ordered Ge1.5Si1.5N4 [Cc], neutral missing Si atom (VSi) (site 1 of 3), cell size N_atoms = 28 by DFT-r2SCAN => mean outward shift of the defect site's first shell of neighbours 0.173 Å, largest shift of a host atom 0.290 Å
Ti5Sb3(101) [I4/mcm], 12.0 Å thick layer by r2SCAN+rVV10 => surface energy 1.18 J/m²
InAl3B2As6 [P1], Si substituting for B (site 1 of 2), 1 in 4 by PET-OMat-S (machine-learned potential) => substitution energy -1.03 eV
Ti3CN2(100) [P4/nmm], 9.0 Å thick layer by BEEF-vdW (remark: doubtful: it includes the strain energy of another functional's geometry) => surface energy 3.02 J/m²